Compound & Space group & System & Functional & Remark & Specific surface energy [J/m²] \\
\hline
SrMg$_2$Ag$_2$Sn$_2$ & R$\bar{3}$m, No. 166 & (10$\bar{1}$0)-oriented surface, t$_{film}$ = 4.1 Å & DFT (PBEsol) & - & 0.9 \\
BeHg$_5$Te$_6$ & Cm, No. 8 & (010)-oriented surface, t$_{film}$ = 6.7 Å & DFT (PBEsol) & - & 0.2 \\
LaFeGe3 & I4mm & (100) surface, 8.6 Å film & PET-OMat-S (machine-learned potential) & - & 1.0 \\
Pb8Te & I4/mmm & (001) surface, 10.0 Å film & DFT-LDA & doubtful: it includes the strain energy of another functional's geometry & 0.4 \\
Ti$_2$MoGe$_2$ & P4/mbm, No. 127 & (100)-oriented surface, t$_{film}$ = 13.2 Å & r2SCAN+SOC & doubtful: it includes the strain energy of another functional's geometry & 2.3 \\
V$_2$RhPt$_3$ & Pmm2, No. 25 & (110)-oriented surface, t$_{film}$ = 8.7 Å & HISS & doubtful: it includes the strain energy of another functional's geometry & 2.4 \\
CsCl-type CaPd & - & (110)-oriented surface, t$_{film}$ = 9.8 Å & HISS & doubtful: it includes the strain energy of another functional's geometry & 0.7 \\
TaW$_5$Mo$_4$ & P4/mmm, No. 123 & (110)-oriented surface, t$_{film}$ = 6.7 Å & r2SCAN meta-GGA & - & 3.4 \\
MgPbSSe & P$\bar{6}$m2, No. 187 & (11$\bar{2}$0)-oriented surface, t$_{film}$ = 10.0 Å & HISS & doubtful: it includes the strain energy of another functional's geometry & 0.4 \\
Zr$_2$PdAl & P4/mmm, No. 123 & (110)-oriented surface, t$_{film}$ = 10.6 Å & r2SCAN meta-GGA & - & 1.6 \\
LiLuTe2 & R-3m & (11-20) surface, 14.7 Å film & DFT-LDA & doubtful: it includes the strain energy of another functional's geometry & 0.7 \\
Ti$_4$VPd$_3$ & P4/mmm, No. 123 & (110)-oriented surface, t$_{film}$ = 6.1 Å & DFT-LDA & doubtful: it includes the strain energy of another functional's geometry & 2.3 \\
LaYNi$_2$Ge$_4$ & Amm2, No. 38 & (110)-oriented surface, t$_{film}$ = 5.9 Å & HSE06 hybrid DFT & doubtful: it includes the strain energy of another functional's geometry & 1.2 \\
V$_3$W$_3$Ge$_2$ & R32, No. 155 & (10$\bar{1}$0)-oriented surface, t$_{film}$ = 9.8 Å & PET-OMat-S (machine-learned potential) & - & 2.4 \\
ScPtGa & Pnma, No. 62 & (010)-oriented surface, t$_{film}$ = 6.5 Å & r2SCAN+SOC & doubtful: it includes the strain energy of another functional's geometry & 1.7 \\
Zr$_2$TaGe$_6$ & C222, No. 21 & (001)-oriented surface, t$_{film}$ = 20.8 Å & r2SCAN+rVV10 & - & 1.8 \\